r2SCAN predicts that SrMg2Au (Cmcm) has a mean Bader basin volume V_Bader of Sr of 22.2 Å^3, a mean Bader basin volume V_Bader of Mg of 15.9 Å^3 and a mean Bader basin volume V_Bader of Au of 50.6 Å^3.
r2SCAN shifted to the HSE06 gap + SOC gives Fr2TlSbBr6 (Fm-3m) a zero-frequency electronic refractive index of 2.39, an electronic part of the relative permittivity (ε_el) of 5.70, a 589 nm refractive index of 2.68, a direct optical absorption onset E_onset at 1 μm⁻¹ of 0.85 eV, a calculated absorption threshold measured from the band-gap energy of 0.14 eV and a direct optical absorption onset E_onset at 10 μm⁻¹ of 2.09 eV.